formula, symmetry, theory, energy of formation [eV per atom]
K4Sn3Se8, Ccce, r2SCAN+rVV10, -0.9